Calculated properties

| Formula | Symmetry | Method | Result |
|---|---|---|---|
| B4BeSc | Cmmm | r²SCAN | room-temperature resistivity 9.2 μΩ cm |
| H-BLaO3 | P21/m | HSE06 | theoretical E_g 6.24 eV |